CrV2WN4 [#187], uniaxial strain ∥ [0001]: +3% by optB88-vdW -> density of states within about 0.2 eV of the Fermi level 0.587 states/eV per atom
WCu2Zn [#123] by HSE12 -> density of states within about 0.2 eV of the Fermi level 0.279 states/eV per atom, shear modulus (Hill average) 77.35 GPa, Young's modulus (Hill average) 201.1 GPa, elastic constant C11 336.1 GPa, elastic constant C12 81.90 GPa, elastic constant C13 124.9 GPa
Zr4AuCu [#97] by OFR2 -> density of states within about 0.2 eV of the Fermi level 1.302 states/eV per atom
Ir7Al3 [C2/m] by optB88-vdW -> density of states within about 0.2 eV of the Fermi level 0.528 states/eV per atom
Hf4Co2Cu [#166] by DFT-LDA -> density of states within about 0.2 eV of the Fermi level 1.032 states/eV per atom
Co2PtPd [#123], uniaxial strain ∥ [001]: -0.5% by r2SCAN meta-GGA -> density of states within about 0.2 eV of the Fermi level 0.794 states/eV per atom, spin polarisation near the Fermi level -64.40 %, largest spin moment on one atom 2.163 μB, orbital moment of the most magnetic element 0.103 μB, uniaxial stress, positive in tension -1.041 GPa
CoNiP [P4/nmm] by r2SCAN meta-GGA -> density of states within about 0.2 eV of the Fermi level 0.167 states/eV per atom, shear modulus (Hill average) 97.45 GPa, Young's modulus (Hill average) 256.2 GPa, elastic constant C11 315.1 GPa, elastic constant C12 167.7 GPa, elastic constant C13 166.2 GPa
TaZrAl4 [#216] by MGGAC -> density of states within about 0.2 eV of the Fermi level 0.417 states/eV per atom
AuAg4In [#65] by r²SCAN+rVV10 -> density of states within about 0.2 eV of the Fermi level 0.269 states/eV per atom
Mg4Pt3In [P4/mmm] by rSCAN -> density of states within about 0.2 eV of the Fermi level 0.282 states/eV per atom
PuCo3C [#221] by DFT-LDA -> density of states within about 0.2 eV of the Fermi level 2.521 states/eV per atom, spin polarisation near the Fermi level 84.84 %, largest spin moment on one atom 4.181 μB
Pt5PbGe [#123] by DFT (PBEsol) -> density of states within about 0.2 eV of the Fermi level 0.145 states/eV per atom, shear modulus (Hill average) 64.23 GPa, Young's modulus (Hill average) 174.4 GPa, elastic constant C11 275.8 GPa, elastic constant C12 191.0 GPa, elastic constant C13 157.7 GPa